Computed values

Crystal; Symmetry; System; Method; Result; experimental value
C14 ScFe2; P63/mmc; on the r2SCAN structure; RPA; energy of cohesion 4.32 eV per atom; -
orthorhombic platinum monosilicide; -; -; r2SCAN+D4; "lattice parameter a 5.596 angstrom; unit-cell parameter b 3.598 angstrom; lattice constant c 5.934 angstrom"; a = 5.93 Å (oP8, on the paper's own axes)